- Ga2CrS4 in No. 2: r²SCAN+rVV10 gap slope with pressure 33.8 meV/GPa, theoretical gap slope with log volume -1.27 eV, theoretical least direct gap slope with log volume -0.56 eV, log moment slope with log volume 0.10, hydrostatic bulk modulus 37.6 GPa